DFT results

At the r²SCAN+rVV10 level, WZ Al0.75Sc0.25N(0001) between (0001)-oriented cobalt plates with no voltage across them (8 cation planes thick, ordered alloy with zigzag chains of the rarer cation, hcp Co strained to fit the film, abrupt single-domain model, planes counted from the interface that the polarization points away from) (remark: not checked against measurements; an electrode reconstructed) shows an out-of-plane polar cation-anion offset in cation plane 1 of 0.55 Å, an out-of-plane polar cation-anion offset in cation plane 2 of 0.55 Å, an out-of-plane polar cation-anion offset in cation plane 3 of 0.55 Å, an out-of-plane polar cation-anion offset in cation plane 4 of 0.56 Å, an out-of-plane polar cation-anion offset in cation plane 5 of 0.55 Å and an out-of-plane polar cation-anion offset in cation plane 6 of 0.55 Å.
At the r²SCAN+rVV10 level, a wurtzite-type Al0.67Sc0.33N(0001) capacitor with Al-terminated IrAl(001) electrodes at zero bias (8 cation planes thick, ordered alloy with zigzag chains of the rarer cation, CsCl-type IrAl strained to fit the film, abrupt single-domain model, planes counted from the interface that the polarization points away from) (remark: not checked against measurements; the electrode is strained by up to 5.7%) shows an out-of-plane polar cation-anion offset in cation plane 1 of 0.57 Å, an out-of-plane polar cation-anion offset in cation plane 2 of 0.55 Å, an out-of-plane polar cation-anion offset in cation plane 3 of 0.54 Å, an out-of-plane polar cation-anion offset in cation plane 4 of 0.54 Å, an out-of-plane polar cation-anion offset in cation plane 5 of 0.54 Å and an out-of-plane polar cation-anion offset in cation plane 6 of 0.54 Å.